DFT results

[r2SCAN] Al7CoLi3Ni3 in R3m, rhombohedral: magnetization M = 0.00 μB per atom